With r²SCAN+SOC, we obtain for Ir4P4TeSe3 (R3) a computed band gap of 1.38 eV.
Calculations on C40 CrSi2 (P6222) (at 15 GPa) with evGW@r²SCAN yield a computed band gap of 0.58 eV. When CrSi2 (C40 hexagonal, P6222) at ambient pressure is measured, the band gap is 0.35 eV (indirect).
With LDA, we obtain for Ti2N (No. 164) a lowest optical phonon at the zone centre (negative if imaginary) of 200.6 cm⁻¹.
Calculations on Mo2TiTe6 (No. 148) with HSE (remark: doubtful: a missing or small moment may come from starting with too little spin, or none) yield a density of states within about 0.4 eV of the Fermi level of 0.353 states/eV per atom.